Si(100)-(2×1) surface made up of H–Si–Si–OH dimers with all OH groups on one side of the row, band of the Si-O stretch of O bonded to Hf and Si (mixed with the Hf-O stretch of O bonded to Hf and Si; one mode per cell) at the reacting site after the step O-H* + Hf(NEtMe)4 → O-Hf(NEtMe)3* + HNEtMe, computational cell 1.2 nm² in area
functional: r2SCAN+rVV10
remark: the product may have lower forms
contrib. of named motion to band: 62 %

amorphous indium-gallium oxide (1:2 In:Ga), O atom (bonded to 3 Ga; 3.39 Å from the defect) at interstitial H (charge +1; as a hydroxyl; nearest metals Ga at 2.4 Å, Ga at 2.5 Å, In at 3.0 Å, Ga at 3.2 Å and Ga at 3.3 Å)
functional: DFT (r2SCAN)
remark: such values missed their lab check; a learned potential made the glass; includes a lasting rearrangement of the glass
¹⁷O quadrupole coupling C_Q (eQV_zz/h): 4.66 MHz
quadrupolar asymmetry: 0.79